DFT results

r2SCAN predicts that NbMoB3 (Cmcm) has a B0 of 307 GPa.